Computed values

| crystal | case | functional | remark | interfacial Nb–Au contact density (Nb in the film, Au in the electrode) [per nm²] | shortest Nb(film)–Au(electrode) distance [angstrom] | average Nb(film)–Au(electrode) bond length [angstrom] |
|---|---|---|---|---|---|---|
| short-circuited Au(001)/KNbO3(001)/Au(001) capacitor with a tetragonal P4mm film | 16 cation planes thick, ending in NbO2 below and KO above, fcc Au strained to fit the film, abrupt single-domain model, polarized toward the top interface, reached by spontaneous reversal from the opposite polarity, at the interface that the polarization points away from | r2SCAN+rVV10 | not checked against measurements | 6.3 | 3.01 | 3.01 |